Calculations on AuAgBaF12 (space group Pmm2) with HSE06+D3 yield an Ag–neighbour distance averaged over the 6 closest atoms of 1.882 Å.

Calculations on Tl3AgNa2S6 (space group C2/m) with DFT-PBEsol yield an Ag–neighbour distance averaged over the 6 closest atoms of 2.730 Å and a Na–neighbour distance averaged over the 6 closest atoms of 2.849 Å.